{"compound": "Nb2GaC", "space_group": "R-3m, #166", "method": "r2SCAN", "unit-cell parameter a [angstrom]": 3.148, "c-axis length [angstrom]": 20.41, "volumetric mass density [g/cm^3]": 7.607, "⟨dNN⟩ [angstrom]": 2.347, "minimum interatomic distance [angstrom]": 2.178, "experiment": "Nb2GaC (P63/mmc): density = 7.73 g/cm³ (theoretical density from lattice parameters)"}